{"formula": "NbSi2 (niobium disilicide)", "sg": "P6222", "case": "random substitution of niobium by silicon, 12.2 per 100 lattice sites, or 37% of the Nb sites", "xc": "DFT-PBEsol", "remark": "the lattice partly rebuilt itself on relaxing", "minimum Nb–Nb nearest-neighbor distance [Å]": 3.11, "minimum Nb–Si nearest-neighbor distance [Å]": 2.47, "minimum Si–Si nearest-neighbor distance [Å]": 2.26}